Simulation summary

| crystal | case | functional | RPA energy of H at the top site relative to its most stable non-top site [eV] |
|---|---|---|---|
| L10 ZnPd(101) surface | sites: 2 | the study of adsorption in the RPA (on RPBE's orbitals and structures) | 0.26 |